We ran LDA on monoclinic ordered MoSe1.75Te0.25 (space group Cm) (remark: doubtful: it includes the strain energy of another functional's geometry) and found that its formation energy is -0.56 eV per atom. We ran PBEsol on tetragonal LaScAl2O6 (space group P4/mmm) (on the lattice of LaLuAl2O6) and found that its calculated band gap is 1.92 eV. We ran PET-MAD-S 1.6 (machine-learned potential) on hexagonal Ge3N4 (space group P63/m) (at 20 GPa) and found that its volume is 11.3 Å³ per atom. When orthorhombic ordered Si0.5Ge0.5 (space group Pmna) (-3% biaxial strain in the (001) plane, other dimensions held) is calculated with WC, the calculated smallest direct gap is 0.541 eV.